[r2SCAN meta-GGA] SrAg₂Ge₂ (space group I4/mmm, #139): a-axis resistivity at 300 K = 17 μΩ cm, resistivity ρc at T = 300 K = 9.4 μΩ cm
[DFT (PBEsol)] Mn₃Sn₂ (space group Pnma, #62): a-axis resistivity at 300 K = 74 μΩ cm, b-axis resistivity at 300 K = 200 μΩ cm, resistivity ρc at T = 300 K = 200 μΩ cm
[r2SCAN meta-GGA] SrPtSb (space group P6̄m2, #187): a-axis resistivity at 300 K = 18 μΩ cm, resistivity ρc at T = 300 K = 110 μΩ cm
[r2SCAN meta-GGA] PaPt₃ (space group P6₃/mmc, #194): a-axis resistivity at 300 K = 24 μΩ cm, resistivity ρc at T = 300 K = 33 μΩ cm
[DFT (PBEsol)] Mn2CoSn3 (space group Cmmm): a-axis resistivity at 300 K = 47 μΩ cm, b-axis resistivity at 300 K = 71 μΩ cm, resistivity ρc at T = 300 K = 6.3 μΩ cm
[DFT (PBEsol)] EuTl₂ (space group P6₃/mmc, #194): a-axis resistivity at 300 K = 45 μΩ cm, b-axis resistivity at 300 K = 46 μΩ cm, resistivity ρc at T = 300 K = 91 μΩ cm
[r2SCAN meta-GGA] ScTe4 (space group P4/mcc): a-axis resistivity at 300 K = 57 μΩ cm, resistivity ρc at T = 300 K = 1700 μΩ cm
[r2SCAN meta-GGA] SrPdIn (space group Pnma, #62): a-axis resistivity at 300 K = 32 μΩ cm, b-axis resistivity at 300 K = 16 μΩ cm, resistivity ρc at T = 300 K = 40 μΩ cm
[DFT (PBEsol)] Mn₃Co₄Al (space group I4/mmm, #139): a-axis resistivity at 300 K = 33 μΩ cm, resistivity ρc at T = 300 K = 52 μΩ cm
[r2SCAN meta-GGA] Ta₄N₅ (space group I4/m, #87): a-axis resistivity at 300 K = 110 μΩ cm, resistivity ρc at T = 300 K = 47 μΩ cm
[r2SCAN meta-GGA] Zr₈RhPd₃ (space group P4/mmm, #123): a-axis resistivity at 300 K = 27 μΩ cm, resistivity ρc at T = 300 K = 58 μΩ cm
[r2SCAN meta-GGA] CaPdZnSi₂ (space group I4̄m2, #119): a-axis resistivity at 300 K = 12 μΩ cm, resistivity ρc at T = 300 K = 9.7 μΩ cm
[r2SCAN meta-GGA] ordered Hf₀.₅Zr₀.₅C (space group P4/mmm, #123): a-axis resistivity at 300 K = 17 μΩ cm, resistivity ρc at T = 300 K = 16 μΩ cm
[r2SCAN meta-GGA] MAX-phase Ti₂GeC: a-axis resistivity at 300 K = 17 μΩ cm, resistivity ρc at T = 300 K = 23 μΩ cm; vs experimental value: resistivity = 30 μΩ cm (211 MAX phase, 300 K)
[PBEsol + SOC] YScAu4 (space group P4/mmm): a-axis resistivity at 300 K = 12 μΩ cm, resistivity ρc at T = 300 K = 15 μΩ cm
[DFT (PBEsol)] GdRu₂B₂ (space group Fddd, #70): a-axis resistivity at 300 K = 110 μΩ cm, b-axis resistivity at 300 K = 41 μΩ cm, resistivity ρc at T = 300 K = 45 μΩ cm